DFT results

| crystal | system | functional | remark | activation energy of permeation (per atom, from triplet O2 gas) [eV] |
|---|---|---|---|---|
| excess oxygen atom in a-Ti35Al15N50 | averaged over cells, excluding ZPE | RPBE on rescaled r2SCAN geometries | not checked against measurements; the glass itself settled at a saddle, which makes this unsure; one hop may have a higher saddle; leaves out a cell with no converged saddle; for H in metallic glasses such barriers are mostly above the measured ones; a learned potential made the glass | -1.51 |